Calculated properties

crystal	space group	case	method	remark	ionization energy [eV]	expt.
Sn$_3$S$_2$Se$_4$	C2/m	2D slab, 2-layer stack	r²SCAN+D3(BJ)	-	6.39	-
orthorhombic InS	Pnnm	(001) surface, 5.9 Å film	HSE06 hybrid DFT	-	5.89	-
Al$_2$InGa$_3$Sb$_6$	P31m	(10$\bar{1}$0) facet, t$_{film}$ = 13.1 Å	DFT (PBEsol)	-	4.75	-
WMo3S8	Cm	sheet, 2 layers	PBE+D3(BJ)	doubtful	5.30	-
In2PSb	R3m	(11-20) surface, 8.8 Å film	DFT (PBE)	doubtful: the smearing may have much effect on the result	4.84	-
In$_3$NAs$_2$	P3m1	(11$\bar{2}$0) facet, t$_{film}$ = 4.0 Å	DFT-LDA	-	5.48	-
ordered Ga$_{0.5}$Al$_{0.5}$P	P3m1	(11$\bar{2}$0) facet, t$_{film}$ = 5.7 Å	DFT-LDA	-	5.89	-
ordered Ge$_{0.5}$Si$_{0.5}$O$_2$	Cmmm	(1 0 0) facet, t$_{film}$ = 15.3 Å	HSE06@PBE	-	9.37	-
cubic BaCl$_2$	Fm$\bar{3}$m	(1 1 1) facet, t$_{film}$ = 4.3 Å	PBE0@PBE	-	8.41	-
SnSi$_2$Ge$_3$	Imm2	(0 1 0) facet, slab thickness 12.1 Å, H-passivated	HSEsol	-	4.59	-
Bi$_2$Te$_3$	R$\bar{3}$m	2D slab, 2-layer stack	vdW-DF-cx	-	5.07	Bi2Te3 (R-3m): ionisation energy = 5.3 eV (photoemission threshold)
defect stannite ZnIn$_2$Se$_4$	I$\bar{4}$2m	(1 0 1) facet, t$_{film}$ = 15.7 Å	HSE06@PBE	-	6.41	-
W2MoS5Se	-	neutral W vacancy (next to 5 S and 1 Se) in a sheet, 27-atom cell	revPBE	doubtful	5.38	-
MoSeTe	P-3m1	sheet, 1 layer	DFT-LDA	doubtful	5.76	-
Y2O3	R-3c	(0001) surface, 12.5 Å film	DFT (PBEsol)	-	3.44	-
HfGeO$_4$	I$\bar{4}$m2	(1 0 0) facet, t$_{film}$ = 5.8 Å	DFT (PBE)	-	6.42	-
CsNa$_2$BO$_3$	Pmmn	(1 0 0) facet, t$_{film}$ = 5.9 Å	PBE+D3(BJ)	-	2.74	-
Sn$_3$Ge$_5$S$_3$Se$_5$	Pm	2D slab, 1 monolayer	r2SCAN meta-GGA	doubtful	4.84	-
TiCl$_3$	-	2D slab	SCAN	-	5.77	-
In$_2$GaP$_2$As	P3m1	(11$\bar{2}$0) facet, t$_{film}$ = 4.1 Å	DFT (PBEsol)	-	5.37	-
PbGeSSe	Pmn21	(100) surface, 4.1 Å film	revTPSS	-	4.75	-
Ga$_2$AlAsSb$_2$	P3m1	(11$\bar{2}$0) facet, t$_{film}$ = 4.3 Å	vdW-DF-cx	-	5.16	-
In$_2$Al$_2$Se$_3$Te$_3$	-	2D slab	DFT (PBE)	doubtful	5.34	-
Mg$_4$CaZnCl$_{12}$	-	2D slab	r2SCAN meta-GGA	-	8.45	-